Simulation summary

CH3CH(CH3)OH(ads) → CH3C(CH3)OH(ads) + H(ads) on Rh(111) at a CO precoverage of 9.9 nm⁻², lateral cell area: 1.01 nm² | RPBE//rev-vdW-DF2 (remark: the barrier may be too low, as DFT didn't follow the whole path; any barrier to entering the layer is left out) | ETS − E(gas-phase reactant): 1.82 eV
CH3OH* → CH2OH* + H* on Mo(110) precovered with 10.7 F/nm², lateral cell area: 1.12 nm² | RPBE//rev-vdW-DF2 (remark: the layer has a lower arrangement that the search missed; the barrier may be too high, as the path starts above the reactants' lowest state; counts from the reactant's rearranged layer; the top may be too high, as its layer is in a higher form than the reactant's; any barrier to entering the layer is left out) | ETS − E(gas-phase reactant): 1.36 eV
the reaction Ru(C2H5)Cp(CO)2* → Ru(CH3CH)Cp(CO)2* + H* on Ru(0001) precovered with 10.1 O per nm², 1.59 nm² cell | RPBE//rev-vdW-DF2 (remark: the barrier may be too high, as the path starts above the reactants' lowest state) | ETS − E(gas-phase reactant): 3.05 eV | ΔEa,app (covered − clean), with gas-phase reference states: 2.93 eV
the reaction Cu(hfac)2* → Cu(hfac)* + hfac* on Al-terminated θ-CuAl2(001) precovered with 3.8 C2H5 per nm², 1.83 nm² cell, hfac: hexafluoroacetylacetonate | RPBE//rev-vdW-DF2 (remark: the surface itself rearranges; further bonds break past the saddle) | ETS − E(gas-phase reactant): 1.08 eV | ΔEa,app (covered − clean), with gas-phase reference states: 4.07 eV
dissociation of adsorbed SiClI3 into adsorbed SiI3 and adsorbed Cl on the Si-terminated (021) surface of C49-TiSi2 (indexed with a < c < b) | RPBE//rev-vdW-DF2 (remark: the path may rise further; only an estimate, as no saddle converged; further bonds break past the saddle) | ETS − E(gas-phase reactant): 0.72 eV
Si2H6(ads) → SiH3SiH2(ads) + H(ads) on MoSi2(112) (tetragonal, Si termination, O precoverage 12.1 nm⁻²), lateral cell area: 1.24 nm² | RPBE//rev-vdW-DF2 (remark: the layer has a lower arrangement that the search missed; the surface itself rearranges; may include a further rebuilding of the surface) | ETS − E(gas-phase reactant): 1.29 eV
the reaction Ir(MeCp)(cod)* → Ir(cod)* + (MeCp)* on Ir(111) precovered with 0.6 (MeCp) per nm², 1.61 nm² cell, cod: 1,5-cyclooctadiene | optB88-vdW//rev-vdW-DF2 (remark: the same calculation in rev-vdW-DF2 missed its lab check on clean surfaces' barriers; any barrier to entering the layer is left out; the saddle is mainly another motion than the bond's breaking) | ETS − E(gas-phase reactant): -0.21 eV
loss of N(CH3)2 from surface-bound AlH2(N(CH3)2), giving AlH2* + N(CH3)2*, on Al/Ir-terminated IrAl(110) | rev-vdW-DF2 (remark: this method missed its lab check) | ETS − E(gas-phase reactant): -2.68 eV
surface decomposition of SiHI3* to SiHI2* + I* on the Si termination of NbSi2(10-12) | r2SCAN+rVV10//rev-vdW-DF2 (remark: the same calculation in rev-vdW-DF2 missed its lab check; the barrier may be too low, as DFT didn't follow the whole path) | ETS − E(gas-phase reactant): -1.65 eV
SiCl3OC(CH3)(CHC(CH3)(O))* → SiCl2OC(CH3)(CHC(CH3)(O))* + Cl* on Si-terminated NiSi2(111) | RPBE//rev-vdW-DF2 | ETS − E(gas-phase reactant): 1.18 eV
the reaction RuCp2* → Ru(cyclo[CCHCHCHCH])(Cp)* + H* on Al-terminated RuAl(100) precovered with 22.3 Ru per nm², 1.61 nm² cell | r2SCAN+rVV10//rev-vdW-DF2 (remark: the same calculation in rev-vdW-DF2 missed its lab check on clean surfaces' barriers; the barrier may be far too high, as the path may not begin at the reactant's lowest pose; the program warned about an electronic state; the search may have missed a lower arrangement of the layer) | ETS − E(gas-phase reactant): -4.44 eV
SiCl3OC(CH3)(CHC(CH3)(O))_ad → acac_ad + SiCl3_ad on RuSi(110) (CsCl prototype, Ru/Si termination), acac: acetylacetonate | RPBE//rev-vdW-DF2 (remark: DFT didn't follow the whole path) | ETS − E(gas-phase reactant): 1.95 eV